DFT results

compound & symmetry & case & theory & remark & result & lab value \\
\hline
A-type yttrium sesquioxide & P-3m1 & - & PBEsol & - & density 5.659 g/cm³; mean distance to the nearest neighbour 2.257 Å; lattice constant a 3.637 Å; lattice constant c 5.785 Å; mean distance from the Y site to its 7 nearest neighbours 2.356 Å & Y2O3 (bcc, Ia-3): density = 5.03 g/cm³ \\
disilicon hexabromide & R-3 & at the lattice parameters of SiI3 & r2SCAN+D3(BJ) & doubtful & hole mass (harmonic mean over directions) 2.409 m_e & - \\
TaC & P-62m & -3% biaxial strain in the (10-10) plane & r2SCAN & - & calculated band gap 0.0 eV & - \\
Hf3Ta2SbN6 & P3m1 & - & PBEsol & - & volume 12 Å³/atom & - \\
SrPtSn2Ge & I4mm & at the lattice parameters of SrNiSn2Ge & PET-OMat-S (machine-learned potential) & - & bulk modulus 86 GPa & - \\
ZnNbF6 & Fm-3m & -1% biaxial strain parallel to (001) & vdW-DF-C09 & - & volume 15 Å³/atom & - \\
BaSb3 & P2_1/c & - & PBEsol & doubtful: the gap is so narrow that the bands may be inverted & electron effective mass 0.31 m_e & - \\
V4GaGe & P4/mmm & - & PET-MAD-S 1.6 (machine-learned potential) & - & volume 14 Å³/atom & - \\
ZnNiPd6 & P4/mmm & - & PBEsol & - & calculated band gap 0.0 eV & - \\
K4NaLiB2P4 & Cm & P = 3 GPa & r2SCAN & - & onset of strong absorption (10 per μm) 2.634 eV; reflectance at 589 nm 21.29 %; refractive index at 589 nm 2.714; extinction coefficient at 589 nm 0.000; refractive index at 193 nm 1.835; extinction coefficient at 193 nm 1.198 & - \\
ScPt2Hg & P4/mmm & - & r2SCAN & - & density 15.16 g/cm³; mean distance to the nearest neighbour 2.886 Å; lattice constant a 4.187 Å; lattice constant c 3.972 Å; mean distance from the Hg site to its 12 nearest neighbours 2.911 Å & - \\
Na3SbF6 & R3 & - & RS-DDH & - & calculated smallest direct gap 7.664 eV & - \\